First-principles data

Q: What does r2SCAN with HSE06's opening give for amorphous SiO2/largely crystalline HfO2 with an oxide layer of 75% Pa and 25% V (remark: a learned potential made the glass)?
A: The computed slab band gap is 3.664 eV.

Task: estimate the DFT-r2SCAN result for crystalline AgW on top of a-Al2O3, with 2 interfacial O atoms per nm² (remark: a learned potential made the glass; this method failed its lab check).
Answer: effective work function (EWF) 4.300 eV

Q: What does DFT-r2SCAN give for largely disordered BaNi on top of a-HfSiO4, with 4.5 interfacial O atoms per nm² (remark: a learned potential made the glass; this method failed its lab check)?
A: The effective work function (EWF) is 3.473 eV.

Task: estimate the r2SCAN+rVV10 result for MgGeP2(110) on SiGe(110) (remark: not checked against measurements).
Answer: valence band offset Ev(MgGeP2) − Ev(SiGe) -1.12 eV and conduction band offset Ec(MgGeP2) − Ec(SiGe) -0.12 eV

Q: What does r2SCAN+rVV10 give for Bi(0001) grown on LaZn(111)?
A: The work of separation (WoS) is 1.82 J/m², the shortest interfacial contact distance is 2.68 Å and the contact potential difference Φ(Bi) − Φ(LaZn) is 1.69 eV.

Q: What does r2SCAN with HSE06 band edges give for the Ir2Si/AlGaN2(10-10) interface (remark: this method failed its lab check)?
A: The n-type barrier height is 2.15 eV and the p-type barrier height is 2.03 eV.

Task: estimate the r2SCAN+rVV10 result for Bi2O2Te(103) grown on TiNiSn(110).
Answer: work of separation (WoS) 1.94 J/m², shortest interfacial contact distance 1.82 Å and interfacial dipole shift -0.19 eV

Task: estimate the r2SCAN+rVV10 with HSE06 band edges result for a TiGe2(111)/GeSe(100) stack (remark: this method failed a lab check: a barrier's change between two metals on one substrate).
Answer: n-type barrier height 0.71 eV and p-type barrier height 0.62 eV

Q: What does r2SCAN+rVV10 give for MgF2(100) grown on TiC(100) (remark: this method missed its lab check)?
A: The out-of-plane static dielectric constant of the film is 5.37.

Q: What does r2SCAN+rVV10 with HSE06 band edges give for a Bi(01-12) contact to single-layer SnS2 (remark: this method failed a lab check: a barrier's change between two contacts, against spectra)?
A: The n-type barrier height is 0.229 eV and the p-type barrier height is 2.234 eV.

Task: estimate the DFT-r2SCAN result for CaTa on top of a-HfO2 (remark: a learned potential made the glass; this method failed a lab check: effective work function on HfO₂).
Answer: effective work function (EWF) 3.320 eV

Q: What does DFT-r2SCAN give for ErPt2 on 3C-SiC(110)?
A: The interface energy E_int is 1.62 J/m².

Task: estimate the HSE06+SOC result for AlAs0.6875Sb0.3125/In0.625Ga0.375As on InP(001).
Answer: conduction band offset Ec(In0.625Ga0.375As) − Ec(AlAs0.6875Sb0.3125) -0.858 eV, valence band offset Ev(AlAs0.6875Sb0.3125) − Ev(In0.625Ga0.375As) -0.129 eV, computed Eg(AlAs0.6875Sb0.3125) 1.523 eV and computed Eg(In0.625Ga0.375As) 0.536 eV

Task: estimate the DFT-r2SCAN result for boron replacing germanium or silicon at the interface of PtSi(110) on Si0.5Ge0.5(111) (0.63×10¹⁴ cm⁻²) (remark: an idealized interface; this method failed its lab check).
Answer: segregation energy E_seg from the Si0.5Ge0.5 interior -0.51 eV and segregation energy E_seg from the PtSi interior -0.94 eV

Q: What does HSE06+SOC give for Zn0.1875Cd0.0625Mg0.75Te/InSb on InSb(110) (remark: this method failed a lab check: barrier for electrons)?
A: The conduction band offset Ec(InSb) − Ec(Zn0.1875Cd0.0625Mg0.75Te) is -1.082 eV.

Task: estimate the r2SCAN+rVV10 with HSE06 band edges result for CoF2(101) on BaNiO3(10-10).
Answer: valence band offset Ev(CoF2) − Ev(BaNiO3) -0.10 eV and conduction band offset Ec(CoF2) − Ec(BaNiO3) 1.67 eV

Task: estimate the r2SCAN+rVV10 result for HfSi(001) grown on CeO2(111).
Answer: shortest interfacial contact distance 1.73 Å and interfacial dipole shift -0.70 eV

Task: estimate the DFT-r2SCAN result for crystalline Zr3Hf on top of a-ZrO2, with 4.5 interfacial O atoms per nm² (remark: a learned potential made the glass).
Answer: work function of the separated electrode 3.742 eV and ideal work of separation with unrelaxed surfaces 4.045 J/m²

Task: estimate the r2SCAN with hybrid band edges result for amorphous AlBO3 on InGaP2 (remark: a learned potential made the glass; this method failed its lab check).
Answer: conduction band offset (barrier for electrons) 3.414 eV and valence band offset (barrier for holes) 3.325 eV

Task: estimate the HSE06+SOC result for GaSb0.125As0.875/AlSb0.125As0.875, strained to GaAs (001).
Answer: conduction band offset Ec(AlAs0.875Sb0.125) − Ec(GaAs0.875Sb0.125) 0.062 eV, valence band offset Ev(GaAs0.875Sb0.125) − Ev(AlAs0.875Sb0.125) 0.505 eV, computed Eg(GaAs0.875Sb0.125) 1.057 eV and computed Eg(AlAs0.875Sb0.125) 1.624 eV

Task: estimate the r2SCAN+rVV10 result for P6/mmm BaAg5(0001) on P-3m1 SnS2(0001) (remark: this method failed a lab check: work of separation).
Answer: work of separation (WoS) 1.04 J/m²

Task: estimate the r2SCAN+rVV10 result for WC(10-10) grown on AgGaSe2(110) (remark: this method failed a lab check: work of separation).
Answer: work of separation (WoS) 1.05 J/m²

Task: estimate the r2SCAN+rVV10 result for ZnSnP2(110) grown on AlInAs2(100) [zincblende (110)].
Answer: interfacial separation energy per unit area 1.83 J/m², shortest interfacial contact distance 2.37 Å and potential step due to the interface dipole 0.07 eV

Q: What does r2SCAN+rVV10 give for Ag(001) deposited on corundum-type Ga2O3(0001) (remark: this method failed a lab check: a work of adhesion's change between two substrates)?
A: The interfacial cleavage energy is 1.04 J/m², the work of adhesion Wad (at most 2γ_metal) is 1.04 J/m² and the Young–Dupré contact angle is 101 °.